Simulation summary

TiBr3/TiN(100) with mixed N/Ti termination | r²SCAN+rVV10//rev-vdW-DF2 (remark: the same calculation in rev-vdW-DF2 missed its lab check) | adsorption energy (negative if bound): -3.65 eV | formation energy (against Ti(s), HBr(g) and H2(g)): -6.79 eV
gaseous BeMe2, name: dimethylberyllium | ωB97M-V without VV10//ωB97X-D3(BJ) (remark: not checked against measurements) | mean static electronic polarizability: 6.33 Å³
NiSi in Pnma, (011) surface, outer planes as cut: Si2/Ni2/Ni2/Si2 at depths of 0.0/0.8/1.1/1.9 Å, axes: 5.2 × 3.4 × 5.6 Å | r²SCAN+rVV10//rev-vdW-DF2 (remark: not checked against measurements) | work function: 4.8 eV [experiment: NiSi (Pnma): work function = 4.84 eV (approximate value)]
YPdGe in No. 44, structure optimized with r2SCAN, axes chosen so that b > c > a | LAK + Boltzmann transport with a constant mean free path (remark: the same calculation in r2SCAN missed its lab check; so anisotropic that a polycrystal's value can lie far from the mean) | apparent carrier density from the size of the mean Hall coefficient at 295 K: 1.21 ×10²² cm⁻³ | Hall mobility at 295 K per nm of mean free path: 1.97 cm²/(V s)
interface of fcc Cu(111) with overlying hcp Ru(0001), from bottom to top, interface supercell of 16:13 surface cells, strain no more than 1.9%, close-packed rows 14° off those of the crystal before | LAK + Landauer transport (remark: the same calculation in r2SCAN missed its lab check; an idealized interface) | specific resistance: 1.11 fΩ m² | mean electron reflection probability (incident from the lower Cu): 51.7 % | mean electron reflection probability (incident from the upper Ru): 67.8 % | Landauer conductance per area: 0.5385 ×10¹⁵ S/m²
SrHg2Sn2 in No. 12, r2SCAN-relaxed structure, b < c < a | r²SCAN + Boltzmann transport with a constant mean free path (remark: not checked against measurements) | transverse orbital magnetoresistance Δρ/ρ (averaged over three axes, with field times mean free path at 100 T nm): 3.8 % | transverse orbital magnetoresistance Δρ/ρ (averaged over three axes, with field times mean free path at 1000 T nm): 97 % | longitudinal orbital magnetoresistance Δρ/ρ (averaged over three axes, with field times mean free path at 100 T nm): 1.8 % | longitudinal orbital magnetoresistance Δρ/ρ (averaged over three axes, with field times mean free path at 1000 T nm): 30 %
[TiOF(OH)3]²⁻(aq), distorted square-pyramidal environment, total spin 0 | B3LYP-D4/C-PCM with no outer waters | bond length from Ti to F: 1.942 Å | bond length from Ti to oxo: 1.696 Å | shortest bond length from Ti to hydroxide: 1.972 Å | longest bond length from Ti to hydroxide: 1.978 Å
free-standing (110) slab of monoclinic (P21/c) ZrO2 with 8 cation layers, -3% in-plane biaxial strain, unpassivated | r²SCAN+rVV10 (remark: not checked against measurements) | surface energy (mean of both faces, relative to the equally strained crystal): 1.9 J/m² | energy relative to the bulk monoclinic (P21/c) phase without strain: 601.5 meV per cation | energy of the equally strained crystal that it was cut from relative to the bulk monoclinic (P21/c) phase without strain: 64.3 meV per cation | magnitude of the difference between its faces' vacuum levels: 0.00 eV
V_O containing one H in amorphous In_5Ga_1Zn_3O_x, electron chemical potential at the CBM, 12 sampled sites that can bind excess electrons | DFT-HSE06 (remark: a learned potential made the glass; not checked against measurements) | share of sites whose stable charge is +1: 100 %
gas-phase dissociation InCl2(OEt)⁻ → InCl2⁻ + OEt | ωB97M-V//ωB97X-D3(BJ) (remark: not checked against measurements; a structure keeps a stray imaginary mode) | dissociation energy at 0 K: 1.66 eV
an O vacancy in a stack of orthorhombic Hf0.5Zr0.5O2 between TiN(111) electrodes with 5.6 more O per nm², 6.3 Å from the electrode's outer plane at interface 1, in the orthorhombic Hf0.5Zr0.5O2, at a site bonded to 2 Hf + 2 Zr, 6.3×10¹³ per cm² | DFT-r2SCAN (remark: one site in one model; the oxide holds a little charge at the Fermi level) | charge state at the electrode's Fermi level: -2 e
gas-phase dissociative electron attachment e⁻ + MoMeF3 → MoF3 + CH3⁻ | ωB97M-V//ωB97X-D3(BJ) (remark: not checked against measurements) | thermochemical threshold energy at 0 K: 2.20 eV